Computed values

## CoPtNi2 (P4/mmm), Fe substituting for Ni, 25% Fe
GGA-PBEsol results
a-axis length: 3.619 Å
c: 3.605 Å
average distance from the dopant site to its 12 nearest neighbors: 2.556 Å
volume change per atom: 0.820 %

## ZrNbMn4 (F-43m, cubic), Pb dopant on a Nb site (PbNb), 1/4 substitution
N12 results
density of states N(E) averaged over approximately E_F ± 0.4 eV: 1.350 states/eV per atom
spin polarization near E_F: 19.17 %
largest single-site spin moment (m_max): 0.914 μ_B

## Ga5N2As2Sb (11-20) surface (R3m, rhombohedral), 7.4 Å thick film
HSE06 hybrid DFT results
VBM depth below vacuum: 5.21 eV

## CrRh3 (111) surface (Pm-3m, cubic), 4.3 Å thick film
r²SCAN+rVV10 results
remark: doubtful
density of states N(E) averaged over approximately E_F ± 0.2 eV: 1.166 states/eV per atom
spin polarization near E_F: 50.33 %
largest single-site spin moment (m_max): 3.246 μ_B

## NiAsO4 (I4_1md, tetragonal)
PET-OMat-S (machine-learned potential) results
remark: doubtful: the cell is unstable against strain in DFT
B_0: 150 GPa

## LaYSeS (R3m, rhombohedral)
PET-OMat-S (machine-learned potential) results
softest optical mode frequency at q = 0 (negative if unstable): 113.3 cm^-1

## Ti4Co3 (P63/m), (0001) surface, 8.4 Å film
vdW-DF-cx results
remark: doubtful: it includes the strain energy of another functional's geometry
surface energy per unit area: 2.63 J/m²

## HfZrTi2N4 (110) surface (P4mm, tetragonal), 8.8 Å thick film
r²SCAN+rVV10 results
density of states N(E) averaged over approximately E_F ± 0.2 eV: 0.444 states/eV per atom